Computed values

Within r²SCAN, a neutral O monovacancy (V_O) in Lu5Si3O (Fmmm) (36-atom cell) is found to have an average displacement of first-nearest-neighbor atoms away from the defect site of -0.020 angstrom and a largest host-atom relaxation distance of 0.042 angstrom.

A neutral Li vacancy (site 1 of 2) in Li2YScSe4 (P2/m) (32-atom cell) was studied in r²SCAN, where its average displacement of first-nearest-neighbor atoms away from the defect site equals 0.045 angstrom and its largest host-atom relaxation distance equals 0.050 angstrom.

A neutral Cd antisite on the Pb site (Cd_Pb) (site 3 of 3) in Pb3CdSn2Se6 (P1) (24-atom cell) was studied in HSE06, where its average displacement of first-nearest-neighbor atoms away from the defect site equals -0.101 angstrom and its largest host-atom relaxation distance equals 0.414 angstrom.

Within r²SCAN, a neutral Ga-on-Ru antisite in TaRuCoGa (F-43m) (32-atom cell) is found to have an average displacement of first-nearest-neighbor atoms away from the defect site of 0.032 angstrom and a largest host-atom relaxation distance of 0.033 angstrom.

A neutral Al monovacancy (V_Al) in CaPtZnAl2 (I4mm) (25-atom cell) was studied in r²SCAN, where its average displacement of first-nearest-neighbor atoms away from the defect site equals 0.001 angstrom and its largest host-atom relaxation distance equals 0.066 angstrom.

Within r²SCAN, a neutral Rh antisite on the Bi site (Rh_Bi) in RhBiS2 (R-3m) (28-atom cell) is found to have an average displacement of first-nearest-neighbor atoms away from the defect site of -0.194 angstrom and a largest host-atom relaxation distance of 0.472 angstrom.

A neutral Ga-on-P antisite (next to 2 Ga and 2 In) in In4GaP2As3 (P1) (30-atom cell) was studied in r²SCAN, where its average displacement of first-nearest-neighbor atoms away from the defect site equals 0.034 angstrom and its largest host-atom relaxation distance equals 0.095 angstrom.

Within r²SCAN, a neutral Zr antisite on the Al site (Zr_Al) (site 2 of 3) in Zr2NiAl8 (P4/mmm) (44-atom cell) is found to have an average displacement of first-nearest-neighbor atoms away from the defect site of 0.012 angstrom and a largest host-atom relaxation distance of 0.100 angstrom.

A neutral Se monovacancy (V_Se) (site 2 of 5) in TaW3Se5Te3 (P3m1) (48-atom cell) was studied in r²SCAN+rVV10, where its average displacement of first-nearest-neighbor atoms away from the defect site equals -0.058 angstrom and its largest host-atom relaxation distance equals 0.105 angstrom.

A neutral Co monovacancy (V_Co) in YCo2Si2 (I4/mmm) (25-atom cell) was studied in r²SCAN, where its average displacement of first-nearest-neighbor atoms away from the defect site equals -0.175 angstrom and its largest host-atom relaxation distance equals 0.190 angstrom.

Within r²SCAN, a neutral Rb monovacancy (V_Rb) in RbZnI3 (C2/m) (30-atom cell) is found to have an average displacement of first-nearest-neighbor atoms away from the defect site of 0.066 angstrom and a largest host-atom relaxation distance of 0.546 angstrom.

A neutral Mg monovacancy (V_Mg) (next to 12 Mg) in Mg14InBi (P-6m2) (48-atom cell) was studied in r²SCAN, where its average displacement of first-nearest-neighbor atoms away from the defect site equals -0.015 angstrom and its largest host-atom relaxation distance equals 0.040 angstrom.

A neutral Mo antisite on the Pt site (Mo_Pt) in NbMo2Pt (P42/mmc) (32-atom cell) was studied in r²SCAN, where its average displacement of first-nearest-neighbor atoms away from the defect site equals -0.008 angstrom and its largest host-atom relaxation distance equals 0.030 angstrom.

Within r²SCAN, a neutral Ta antisite on the vanadium site (Ta_V) in Ta2V3Ni (R-3m) (24-atom cell) is found to have an average displacement of first-nearest-neighbor atoms away from the defect site of 0.072 angstrom and a largest host-atom relaxation distance of 0.095 angstrom.

Within r²SCAN, a neutral Al antisite on the Cu site (Al_Cu) in AgCuAl6 (Fm-3m) (32-atom cell) is found to have an average displacement of first-nearest-neighbor atoms away from the defect site of 0.044 angstrom and a largest host-atom relaxation distance of 0.044 angstrom.

Within r²SCAN, a neutral In antisite on the Ti site (In_Ti) (site 2 of 3) in Ti5AuIn4 (P4/mmm) (40-atom cell) is found to have an average displacement of first-nearest-neighbor atoms away from the defect site of 0.052 angstrom and a largest host-atom relaxation distance of 0.120 angstrom.

A neutral Re monovacancy (V_Re) in PuReB2 (Pnma) (32-atom cell) was studied in PBEsol, where its average displacement of first-nearest-neighbor atoms away from the defect site equals 0.043 angstrom and its largest host-atom relaxation distance equals 0.309 angstrom.

A neutral Se-on-Ge antisite in Ni3GeSe4 (I-42m) (32-atom cell) was studied in r²SCAN, where its average displacement of first-nearest-neighbor atoms away from the defect site equals 0.160 angstrom and its largest host-atom relaxation distance equals 0.176 angstrom.

Within PBEsol, a neutral In monovacancy (V_In) (next to 1 Ge and 2 In) in Ba3In4Ge2 (C2/m) (27-atom cell) is found to have an average displacement of first-nearest-neighbor atoms away from the defect site of -0.034 angstrom and a largest host-atom relaxation distance of 0.319 angstrom.

Within PBEsol, a neutral Zn-on-Na antisite in NaZnSb (P4/nmm) (under -1.5% of biaxial strain in the (001) plane, 24-atom cell) is found to have an average displacement of first-nearest-neighbor atoms away from the defect site of -0.044 angstrom and a largest host-atom relaxation distance of 0.089 angstrom.

A neutral Mo monovacancy (V_Mo) in calcium molybdate (I41/amd) (48-atom cell) was studied in r²SCAN, where its average displacement of first-nearest-neighbor atoms away from the defect site equals -0.480 angstrom and its largest host-atom relaxation distance equals 0.486 angstrom.

Within r²SCAN, a neutral Ti antisite on the Al site (Ti_Al) in Ti2IrRhNi2Al2 (P-4m2) (32-atom cell) is found to have an average displacement of first-nearest-neighbor atoms away from the defect site of -0.004 angstrom and a largest host-atom relaxation distance of 0.082 angstrom.

A neutral Fe monovacancy (V_Fe) (site 1 of 2) in Fe6GaGe (P-6m2) (24-atom cell) was studied in PBEsol, where its average displacement of first-nearest-neighbor atoms away from the defect site equals -0.025 angstrom and its largest host-atom relaxation distance equals 0.049 angstrom.

Within rVV10, a neutral Au monovacancy (V_Au) (site 2 of 2) in gold monoiodide (C2/m) (32-atom cell) is found to have an average displacement of first-nearest-neighbor atoms away from the defect site of -0.135 angstrom and a largest host-atom relaxation distance of 0.198 angstrom.

A neutral Ru monovacancy (V_Ru) (next to 8 Al) in TiRu6Al5 (I4/mmm) (24-atom cell) was studied in r²SCAN, where its average displacement of first-nearest-neighbor atoms away from the defect site equals -0.004 angstrom and its largest host-atom relaxation distance equals 0.024 angstrom.

A neutral Zr antisite on the Hf site (Zr_Hf) in Hf2ZrPd9 (P4/mmm) (24-atom cell) was studied in r²SCAN, where its average displacement of first-nearest-neighbor atoms away from the defect site equals 0.005 angstrom and its largest host-atom relaxation distance equals 0.008 angstrom.

Within r²SCAN, a neutral In monovacancy (V_In) in In3Sn (Pm-3m) (32-atom cell) is found to have an average displacement of first-nearest-neighbor atoms away from the defect site of -0.101 angstrom and a largest host-atom relaxation distance of 0.157 angstrom.

Within HSE06, a neutral Sr vacancy (next to 4 Br and 2 Sb) in Sr4SbBr5 (C2/m) (30-atom cell) is found to have an average displacement of first-nearest-neighbor atoms away from the defect site of 0.009 angstrom and a largest host-atom relaxation distance of 1.000 angstrom.

Within r²SCAN, a neutral F monovacancy (V_F) (12-fold site) in Ba2CuF6 (Cmce) (36-atom cell) is found to have an average displacement of first-nearest-neighbor atoms away from the defect site of -0.073 angstrom and a largest host-atom relaxation distance of 0.374 angstrom.

A neutral Zn monovacancy (V_Zn) (site 1 of 3) in Sc4IrZn3 (P4/mmm) (32-atom cell) was studied in r²SCAN, where its average displacement of first-nearest-neighbor atoms away from the defect site equals -0.051 angstrom and its largest host-atom relaxation distance equals 0.053 angstrom.

A neutral In-on-Al antisite in InGa2AlP4 (P1) (48-atom cell) was studied in r²SCAN, where its average displacement of first-nearest-neighbor atoms away from the defect site equals 0.142 angstrom and its largest host-atom relaxation distance equals 0.144 angstrom.

Within r²SCAN, a neutral Zn monovacancy (V_Zn) (next to 3 Cu and 5 Zn) in La3Cu4Zn7 (C2/m) (28-atom cell) is found to have an average displacement of first-nearest-neighbor atoms away from the defect site of 0.054 angstrom and a largest host-atom relaxation distance of 0.157 angstrom.